crystal & system & functional & remark & (+1/0) charge transition level above the a-InGaZn4O7 VBM [eV] \\
\hline
N_O with added H near the a-HfO2/a-InGaZn4O7 interface & 6.7 Å from interface 1 on the amorphous InGaZn4O7 side & r2SCAN & one site in one model; one charge is only metastable; the glass itself may hold the carrier; the passivant doesn't stay bonded at the defect; the same calculation in HSE06 missed its lab check & -0.03 \\